Calculated properties

Within HSE06+D3, a two-dimensional structure of monoclinic InSb3STe5 (No. 8) (1L) is found to have a theoretical bandgap of 0.79 eV.
Within optB88-vdW, tetragonal AuGeP2 (No. 122) is found to have a density of electronic states g(E) within roughly 0.2 eV on either side of the Fermi level of 0.490 states/eV per atom.
CaPd2Sn (P63/mmc) was studied in SCAN+rVV10, where its density of electronic states g(E) within roughly 0.2 eV on either side of the Fermi level equals 0.530 states/eV per atom.
tetragonal Ni3CoY2Si4 (No. 115) was studied in optPBE-vdW (remark: doubtful: the average over energy may be far from the value at the Fermi level itself, and can even change the other way), where its density of electronic states g(E) within roughly 0.4 eV on either side of the Fermi level equals 0.544 states/eV per atom.
Within r²SCAN, a vanadium-on-tantalum substitution in a sheet of W2TaS4Se2 (1 out of 5) (remark: doubtful) is found to have a total magnetic moment per cell of 1.027 μ_B.
The (100) surface of orthorhombic HgBeS2 (No. 31) (5.5 Å thick film) was studied in GGA-PBEsol, where its EA equals 4.12 eV.
Within SevenNet-l3i5 (machine-learned potential), hexagonal Ni3Ti7 (No. 186) is found to have a second-order elastic constant C44 of 17.61 GPa, a Poisson's ratio (Voigt–Reuss–Hill average) of 0.428, a polycrystalline longitudinal sound velocity of 5.169 km/s, a polycrystalline shear wave velocity of 1.828 km/s and a Debye characteristic temperature from elastic data of 248.3 K.
Within HSE, hexagonal SnHgYb (No. 186) is found to have a theoretical bandgap of 0.00 eV.
Within PBEsol+DMFT, the (001) surface of monoclinic CuBa2P2O8 (No. 12) (13.2 Å thick film) (remark: not the ground state) is found to have a maximum dynamically screened moment of a d shell in the paramagnetic state of 0.859 μ_B and a maximum instantaneous local moment of a d shell of 0.938 μ_B.
tetragonal SnFe2U2 (No. 127) was studied in r²SCAN, where its density of electronic states g(E) within roughly 0.2 eV on either side of the Fermi level equals 0.604 states/eV per atom.
Within HSE, KTlI2 (R-3m) is found to have a mean atomic volume of 45.4 Å^3/atom.
rhombohedral Li3SbS3 (lithium thioantimonite) (No. 148) was studied in HSE, where its theoretical maximum gap around the Fermi energy equals 2.719 eV and its theoretical occupied-unoccupied gap equals 2.719 eV.